[r²SCAN] La₂Al [P6̄2m, no. 189]: mean Bader basin volume (La) = 29.9 Å³, mean Bader basin volume (Al) = 36.9 Å³
[r²SCAN] CaMgPtSn [Amm2, no. 38]: nearest neighbours (Mg–Pt) = 2.75 Å, nearest neighbours (Pt–Sn) = 2.75 Å, nearest neighbours (Ca–Pt) = 2.92 Å